Simulation summary

DFT-r2SCAN run on CaMgPt2Ga2 in P-3m1 finished: Im ε_inter at ħω = 3 eV = 7.3, Im ε_inter at ħω = 5 eV = 5.3
DFT-r2SCAN run on NaLaCd2O4 in I4/mmm, #139 finished: average QTAIM charge of Na = 0.86 e, average QTAIM charge of La = 2.06 e, average QTAIM charge of Cd = 1.20 e, average QTAIM charge of O = -1.33 e